Simulation summary

r²SCAN+rVV10 run on triclinic YCoGaTe5 (P1) finished: theoretical density = 5.87 g/cm³, ΔE vs. competing phases = 75 meV atom⁻¹, cohesive energy = 3.75 eV/atom, D(EF) = 0.22 per eV per atom
r²SCAN run on tetragonal Co3B2 (P4/mbm) finished: K0 = 273 GPa
r²SCAN+rVV10 run on triclinic Ag2InSbO6 (P1) finished: formation energy per atom = -1.04 eV/atom
r²SCAN run on monoclinic Zr5GaBi (C2/m) finished: theoretical density = 7.79 g/cm³, ΔE vs. competing phases = 99 meV atom⁻¹, cohesive energy = 5.15 eV/atom, D(EF) = 0.95 per eV per atom
r²SCAN+U run on orthorhombic NiFeVO4 (Imma) finished: volume = 10.5 Å3/atom
r²SCAN+U, by a search for non-collinear orders run on TlFeO2 (P21) finished: total magnetization from a noncollinear calculation = 0.00 μB per formula unit
r²SCAN run on monoclinic YMn4C3 (Pm) (remark: the magnetic order is undecided) finished: net spin moment = 0.12 μ_B/atom
G0W0@HSE06 with spin-orbit coupling run on rhombohedral SrIn2Ge2As2 (R-3m), start: HSE06 finished: energy margin of the class assignment at the G0W0 level = 0.30 eV, E_inv (G0W0, negative for inverted bands) = -0.30 eV, lasting inversion energy from one-shot GW = -0.30 eV